Computed values

[HISS] Na3Sr3Sb2Bi, (10-10)-oriented slab, about 14 Å thick (on the ordered crystal's own axes), with Eu for the outermost Sr: CBM depth below vacuum = 2.17 eV
[HSE12s] HgTl2SnI4 in C2/m, (0 1 0) facet, 4.6 Å film: CBM depth below vacuum = 3.02 eV
[DFT-PBEsol] RuWO5 in Amm2, (1 1 0) facet, 5.4 Å film: CBM depth below vacuum = 5.98 eV
[r2SCAN+D3(BJ)] SnGeSe4 in C2/c, sheet, 2 layers: CBM depth below vacuum = 5.57 eV
[r2SCAN+rVV10] FrNa2SbS4 in I-42m, (1 0 0) facet, 11.0 Å film: CBM depth below vacuum = 3.41 eV
[HSE06+D3] ScSeCl in Pmmn, free-standing 2D crystal, 3 layers: CBM depth below vacuum = 4.22 eV
[DFT-PBEsol] SrLaAgSe3 in P21/m, (1 0 0) facet, 22.9 Å film: CBM depth below vacuum = 4.13 eV
[PBEsol+D3(BJ)] SrH4N2 in I41/amd, (001) surface, 8.2 Å film: CBM depth below vacuum = 1.75 eV
[DFT-PBEsol] Bi3InTe6 in Cmc21, (0 1 0) facet, 7.6 Å film: CBM depth below vacuum = 4.42 eV
[DFT-r2SCAN] K2NaScF6 in I4/m, (1 0 0) facet, 8.9 Å film: CBM depth below vacuum = 1.53 eV
[MS-PBEl] NaGeSb in P63mc, (10-10) facet, 7.0 Å film: CBM depth below vacuum = 3.25 eV
[DFT-HSE06] Cd2Zn3S3Se2 in R3m, (11-20) surface, 8.0 Å film: CBM depth below vacuum = 3.71 eV
[DFT-r2SCAN] CsNa2TaS4 in I-42m, (1 0 0) facet, 14.4 Å film: CBM depth below vacuum = 3.48 eV
[r2SCAN+rVV10] Hf2Pt3S7Se3 in Cm, free-standing 2D crystal, 2 layers (remark: doubtful): CBM depth below vacuum = 4.84 eV
[DFT-PBEsol] TlCO2H in Pnna, (0 0 1) facet, 8.7 Å film: CBM depth below vacuum = 3.28 eV
[sX-LDA] BaSbO2Cl in Cmcm, (1 0 0) facet, 5.8 Å film: CBM depth below vacuum = 3.97 eV